First-principles data

With PBEsol, we obtain for As3 B4 P1 (P-43m, #215) a ν (Hill average) of 0.150, an empirically predicted hardness H_V of 20.53 GPa, a longitudinal wave velocity of the polycrystalline aggregate of 8.337 km s⁻¹, a speed of sound (shear waves, polycrystal) of 5.350 km s⁻¹ and a Debye temperature from elastic constants of 742.8 K. With r²SCAN+D3(BJ), we obtain for a lanthanum-on-zirconium substitution (site 1 of 3) in ordered Hf0.25Zr0.75S1.75Se0.25 (P3m1, #156) (1 in 9) a ΔE_sub of 0.92 eV. With HSE06, we obtain for AgGaTe2 (R3m) (remark: doubtful: it includes the strain energy of another functional's geometry) an E_form of -0.29 eV/atom. Experiment gives AgGaTe2 (I-42d) a formation enthalpy of -119.6 kJ/mol, or -0.3099 eV/atom (298 K, EMF). With r²SCAN+rVV10, we obtain for H substituting for O (site 2 of 2) in a sheet of MoO2Cl2 (1 in 8) (remark: doubtful: the result may have an error that comes from the set-up or the analysis) a largest on-site spin moment of 0.406 μB.